compound	space group	case	method	computed energy band gap [eV]
LiRhS2	P-3m1	-	HSE12s	2.18
Rb2NaMnF6	I4/mmm	(100) surface, 5.9 Å film	hybrid DFT (HSE06)	4.19